When the band of the antisymmetric C-H stretch of CH3 bonded to N (4 modes per cell) at the reacting site after the step O-H* + O-Hf(NEtMe)3* → (O)2Hf(NEtMe)2* + HNEtMe (earlier: Hf(NEtMe)4 binds at O-H and loses NEtMe as HNEtMe) on amorphous SiO₂ with 4.1 OH/nm² (cell covering 1.5 square nanometres) is calculated with r²SCAN+rVV10 (remark: such values missed their lab check in r2SCAN+rVV10; one small patch, and a learned potential made the glass; the product may have lower forms), the intensity-weighted band centre (harmonic) is 3011 cm-1, the anharmonic frequency (Morse estimate) is 2877 cm-1 and the harmonic frequency ω of the deuterated analog (D for H) is 2228 cm-1.

We ran r²SCAN+rVV10 on the band of the antisymmetric N-H stretch of NH2 bonded to Si (one mode per cell) at the reacting site before the step N-HfCl3* + NH3 → N-HfCl2(NH2)* + HCl (earlier: HfCl4 binds at N-H and loses Cl as HCl) on β-Si₃N₄(0001) functionalized with NH₂ at 6.0/nm² and NH at 6.0/nm² (cell covering 1.5 square nanometres) (remark: such values missed their lab check in r2SCAN+rVV10) and found that its harmonic vibrational frequency is 3641 cm-1, its anharmonic frequency (Morse estimate) is 3483 cm-1 and its harmonic frequency ω of the deuterated analog (D for H) is 2684 cm-1.

We ran rev-vdW-DF2 on the band of the umbrella of CH3 bonded to Si (one mode per cell) at the reacting site before the step SiH2CH3* → SiH* + CH4(g) (at two bonded surface atoms (Si-SiH2CH3 and Si-H)) on Si(110) covered with hydrogen except at the reacting site (cell covering 1.3 square nanometres) and found that its harmonic vibrational frequency is 1234 cm-1.

When a fluorine–hydrogen defect pair (Fᵢ–Hᵢ) in monoclinic HfO₂ in P2₁/c (charge +1, C1 symmetry, local vibrational mode: the highest of 3, mainly a stretch of O-H) is calculated with RPBE at r²SCAN's lattice, the harmonic frequency is 3488 cm-1.

We ran r²SCAN+rVV10 on the band of the symmetric C-H stretch of CH3 bonded to O (one mode per cell) at the reacting site after the step O-H* + Hf(MeCp)2Me(OMe) → O-Hf(MeCp)2(OMe)* + CH4 on hydroxylated α-Al2O3(0001), with 15.3 bridging OH per nm² (1.4 nm² cell) (remark: such values missed their lab check in r2SCAN+rVV10; the product may have lower forms) and found that its harmonic vibrational frequency is 2927 cm-1, its anharmonic frequency (Morse estimate) is 2789 cm-1 and its harmonic frequency ω of the deuterated analog (D for H) is 2104 cm-1.

We ran ωB97X-D3(BJ) on gaseous NbI2 (name: niobium diiodide) and found that its harmonic vibrational frequency of mode 1 of 3 (ascending order) is 15 cm-1, its harmonic vibrational frequency of mode 2 of 3 (ascending order) is 170 cm-1 and its harmonic vibrational frequency of mode 3 of 3 (ascending order) is 294 cm-1.

When a hydrogen–oxygen defect pair (Hᵢ–Oᵢ) in 4H-SiC (4H polytype, charge +1, Cs symmetry, local vibrational mode: the highest of 7, mainly a stretch of C-H) is calculated with RPBE at r²SCAN's lattice, the harmonic frequency is 2939 cm-1.